{"compound": "4H-SiC", "system": "Au_Si, 4H, Si(h) site, neutral charge state, 3 unpaired electrons, directionally averaged", "method": "r2SCAN + T-matrix and Boltzmann transport", "remark": "this method missed its lab check; leaves out scattering by the defect's spin or reorientation; rough, as it's largely extrapolated to long waves", "300 K lattice thermal conductivity at a defect density of 1E21 cm-3 [W/m-K]": 35.6}